Calculated properties

| Compound | Symmetry | Case | Method | V/N [Å3/atom] |
|---|---|---|---|---|
| GeSi2N4 | Pm | +1.5% uniaxial strain along [010] | PBE | 11.4 |